intermetallic Au5CuBi4 (110) (space group I4, No. 79), t_film = 18.2 Å | GGA-PBEsol | γ_surf: 0.52 J m-2
intermetallic La2Ni (110) (space group C2/m, No. 12), t_film = 14.0 Å | HISS (remark: doubtful: it includes the strain energy of another functional's geometry) | γ_surf: 0.77 J m-2
intermetallic TiAgIn (100) (space group C2/m, No. 12), t_film = 21.4 Å | GGA-PBEsol | γ_surf: 1.35 J m-2
intermetallic Fe4Pt4Ni (110) (space group I4/mmm, No. 139), t_film = 11.4 Å | LDA (remark: doubtful: it includes the strain energy of another functional's geometry) | γ_surf: 3.02 J m-2